Formula & Space group & System & Functional & Remark & Result \\
\hline
monoclinic Mg$_{16}$Hf$_7$ZrO$_{32}$ & C2/m, #12 & (10$\bar{1}$) slab & DFT-r2SCAN & - & specific surface energy 1.03 J m⁻² \\
YRhIn5 & P4/mmm & (112) surface & DFT-r2SCAN & - & adsorption energy E$_{ads}$ of O at the r2SCAN level -1.11 eV; r2SCAN-calculated adsorption energy E$_{ads}$ for CO -1.85 eV; r2SCAN adsorption energy of O relative to that of CO 0.736 eV \\
delafossite CuAlO2 & R-3m & neutral O vacancy & DFT-r2SCAN & - & change in net magnetic moment per vacancy 0.00 μB \\
Sr2MgWO6 & I4/m & - & DFT-r2SCAN & - & formation energy -3.02 eV atom⁻¹ \\
tetragonal Ag$_2$BeSnS$_4$ & I$\bar{4}$2m, #121 & (213) slab & DFT-r2SCAN & may be polar & specific surface energy 0.53 J m⁻² \\
orthorhombic chromium(III) vanadate & - & element: O, face: (1 1 2) & DFT-r2SCAN & - & formation energy of a surface O vacancy 2.42 eV \\
orthorhombic Cd$_2$ZnTe$_2$Se & Imm2, #44 & - & DFT-HSE06 & - & V/N 30.9 A^3/atom \\
Ac4N3 & R-3m & - & r2SCAN+D4 & - & magnetic moment per atom 0.00 Bohr magnetons per atom \\
Cu5Ge & R32 & - & DFT-PBEsol & - & shear modulus 47 GPa; modulus of elasticity in tension 129 GPa \\
Pt3CuAl & Cmmm & - & DFT-r2SCAN & - & magnetic moment per atom 0.00 Bohr magnetons per atom \\
rhombohedral ZnInAsSe & R3m, #160 & (11$\bar{2}$0) slab & band alignment in G0W0 (on r2SCAN's bands) & - & G0W0 ionization potential of the most stable surface 5.83 eV; EA (G0W0) 4.67 eV \\
rhombohedral Zr$_3$TaZn$_8$ & R3m, #160 & - & DFT-r2SCAN & - & V/N 16.0 A^3/atom \\
alpha-niobium(IV) oxide & - & (100) slab & HSE06, as a correction to r2SCAN+rVV10 & - & HSE06-calculated ionization energy (IE) 5.06 eV; E$_{vac}$ − E$_C$ (HSE06) 3.56 eV \\
RbNaS2O7 & P-1 & - & DFT-r2SCAN & - & ρ$_{calc}$ 2.91 g/cm³; formation energy with respect to competing phases -7 meV atom⁻¹; atomization energy per atom 4.29 eV atom⁻¹ \\
tetragonal TaCo$_4$Al$_3$ & I4/mmm, #139 & - & DFT-r2SCAN & - & shear modulus 119 GPa; modulus of elasticity in tension 297 GPa \\
orthorhombic Li$_4$Ti$_7$O$_{16}$ & Pnnm, #58 & - & r2SCAN+U & - & V/N 10.7 A^3/atom \\